Simulation summary

Compound  Case  Theory  Remark  Reaction energy relative to isolated adsorbed species, without coadsorbate interactions [eV]
the reaction Al(CH3)* → Al* + CH3* on Al/Sc-terminated Al3Sc(111) precovered with 9.5 C per nm²  1.16 nm² cell  optB88-vdW//rev-vdW-DF2  this method puts whole depositions too far uphill; the surface itself rearranges; the layer rearranges into a higher form than its reference, and a lower one may exist; the layer rearranges into a lower form than its reference; an adsorbed state may be short-lived; the layer has a lower arrangement that the search missed; may include a further rebuilding of the surface; the products may have a lower form, or attract  1.21
splitting of adsorbed SiCl2I2 into adsorbed SiClI2 and one chlorine adatom on the silicon-terminated (10-11) plane of hexagonal MoSi2  -  RPBE//rev-vdW-DF2  not checked against measurements; the surface itself rearranges  -0.50
the reaction cyclo[CH2CH2CH2CHCHCH]* → chd* + H* on W(110)  chd: 1,3-cyclohexadiene  r2SCAN+rVV10//rev-vdW-DF2  not checked against measurements  -0.64
reaction Ru(chd)(CO)* → Ru(chd)* + CO* on Ru(0001)  chd: 1,3-cyclohexadiene  RPBE//rev-vdW-DF2  this method puts whole depositions too far uphill  -0.87